PBE+D3(BJ) gives Al3 Ga1 In4 S2 Se6 (P3m1) (remark: doubtful: the cell and its end members may not have kept one structure) an energy of mixing from In2Ga2SSe3 and In2Al2SSe3 in the P3m1 structure of -4.609 meV/atom.